formula, symmetry, theory, volume [Å³ per atom]
Cs2VI3F, Immm, HSE06, 38